DFT results

Ga4PdPtSc2 (#38), (010) surface plane, d_slab = 10.6 Å
functional: r²SCAN
average nearest-neighbour interatomic distance: 2.604 Å
z_max − z_min of the slab's atomic positions: 8.655 Å
min. internuclear distance: 2.512 Å

Sn2Pb3MgTe6 (#2), Sb substitutional on Te (next to 3 Pb and 3 Sn), substitution level 1/18
functional: PET-OMAD-S (machine-learned potential)
substitutional energy: 0.78 eV

Ga3PtSr (#63), (100) surface plane, d_slab = 12.6 Å
functional: HSEsol
E_vac − EF: 3.93 eV

Ga4NP3 (#25), Ge substitutional on P (site 1 of 2), substitution level 1/12
functional: r²SCAN
lattice parameter a: 3.664 Å
b: 7.465 Å
lattice parameter c: 5.223 Å
mean dopant–neighbour distance over the 4 closest atoms: 2.373 Å
lattice volume change on a per-atom basis: 0.785 %

TiHfTe4 (#164), neutral Te vacancy (site 1 of 4), 36-atom supercell, referenced to the pure elements
functional: rev-vdW-DF2
defect formation enthalpy ΔHf: 2.25 eV

In3La9C2 (#164), neutral La vacancy (14-fold site), 28 atoms/cell
functional: HSE06
mean density of states in a window of roughly ±0.4 eV centred on EF: 0.591 states/eV per atom

BaScCuSe3 (Cmcm)
functional: LDA
remark: doubtful: it includes the strain energy of another functional's geometry
ΔHf: -1.53 eV per atom

ZrSe2Br2 (C2/m), Cl substituting for Br, 1 in 12
functional: HSE06+D3
calculated largest energy gap near the Fermi level: 2.074 eV
calculated E_gap (HOMO-LUMO): 2.074 eV

SnCu2MgTe4 (#111), Cd substitutional on Cu, x_Cd = 12.5%
functional: PBEsol
mean density of states in a window of roughly ±0.4 eV centred on EF: 0.176 states/eV per atom

Pd12Sc3Sb (#123), neutral antisite Sb on the Pd sublattice (site 2 of 5), 32 atoms/cell
functional: vdW-DF3-opt2
mean density of states in a window of roughly ±0.4 eV centred on EF: 0.528 states/eV per atom

MoV2Ti, (110) film, thickness ~9 Å, Zr replacing the outermost Ti atoms
functional: HSE06
mean density of states in a window of roughly ±0.2 eV centred on EF: 0.985 states/eV per atom

SnCuAuAg (#11)
functional: PBEsol
bulk modulus: 108 GPa

SnGaCo (#216), Si substitutional on Ga, substitution level 1/8
functional: LDA
mean density of states in a window of roughly ±0.4 eV centred on EF: 0.677 states/eV per atom

C49 ZrSi2, (100) surface plane, d_slab = 3.7 Å
functional: HSE12s
remark: doubtful: it includes the strain energy of another functional's geometry
E_surf: 2.11 J/m2

Zr2Si (#140), Sb substitutional on Zr, substitution level 1/16
functional: HSE06
mean density of states in a window of roughly ±0.4 eV centred on EF: 0.371 states/eV per atom

Pd6NiAg (P4/mmm), neutral Ag-on-Pd antisite (next to 4 Ag and 8 Pd), 32-atom cell
functional: PBEsol
mean density of states in a window of roughly ±0.4 eV centred on EF: 1.301 states/eV per atom
spin polarization ratio near the Fermi energy: -29.50 %
net spin magnetic moment per cell: 6.987 Bohr magnetons
maximum atom-resolved spin moment: 0.852 Bohr magnetons

CaPb4TeSe4 (I4/m)
functional: PET-OMat-S (machine-learned potential)
G_VRH: 22.56 GPa
isotropic Young's modulus in the Voigt–Reuss–Hill (VRH) scheme: 57.78 GPa
second-order elastic constant C11: 93.46 GPa
second-order elastic constant C12: 24.85 GPa
second-order elastic constant C13: 13.46 GPa
second-order elastic constant C33: 104.8 GPa

Zn3Cd2Mg2O7 (#160), neutral antisite Zn on the Mg sublattice (site 2 of 2), 42 atoms/cell
functional: PBEsol
calculated largest energy gap near the Fermi level: 0.253 eV
calculated E_gap (HOMO-LUMO): 0.253 eV

Zn3NbTi2 (#123), (110) surface plane, d_slab = 7.9 Å
functional: PBEsol
E_vac − EF: 4.05 eV

Cu2ZnSiS4 (Pmn21), C substituting for Si, 1 in 4
functional: HSE06
substitutional energy: 4.37 eV

V2MoSe6 (C2/m)
functional: LDA
remark: doubtful
mean density of states in a window of roughly ±0.2 eV centred on EF: 0.398 states/eV per atom

AuIr3Y2Si4 (#21), As substitutional on Si (site 2 of 3), substitution level 1/12
functional: r²SCAN
mean density of states in a window of roughly ±0.4 eV centred on EF: 0.461 states/eV per atom

YI3 (#148), sheet, 1L
functional: rev-vdW-DF2
ionization potential (IP): 6.63 eV

GaAuCa (#12), (001) surface plane, d_slab = 10.7 Å
functional: HSEsol
E_vac − EF: 3.02 eV

InSbTe2 (P4/mmm), Si substituting for Sb, 1 in 8
functional: N12
remark: doubtful: it includes the strain energy of another functional's geometry
substitutional energy: 1.03 eV

InGa4As3Sb2 (R3m)
functional: r²SCAN
ΔHf: -0.32 eV per atom

ZnCd4STe4 (#44), (100) surface plane, d_slab = 8.9 Å
functional: r²SCAN
remark: doubtful: the cells may differ in a second way, such as a distortion that only some of them made, so their differences needn't come from the stated change
ionization potential (IP): 5.47 eV

Ta3MoC2 (P3m1), neutral Ta vacancy (site 2 of 3), 24-atom cell, from the pure elements
functional: MS0
remark: doubtful: it includes the strain energy of another functional's geometry
defect formation enthalpy ΔHf: 4.85 eV

NpS (Pm-3m), neutral S vacancy, 32-atom cell
functional: PBEsol
avg. 1NN radial relaxation around the defect (+ outward, − inward): 0.004 Å
largest host-atom relaxation distance: 0.066 Å

CrP2 (#12), (100) surface plane, d_slab = 7.1 Å
functional: HSE06
calculated band gap: 0.00 eV

PtCoLa2Ge4 (#38)
functional: r²SCAN
mean density of states in a window of roughly ±0.2 eV centred on EF: 0.468 states/eV per atom

SiO2 (#12)
functional: HSE06
calculated largest energy gap near the Fermi level: 7.586 eV
calculated E_gap (HOMO-LUMO): 7.586 eV
observed: SiO2 (amorphous, fused silica): band gap = 9.0 eV (298 K)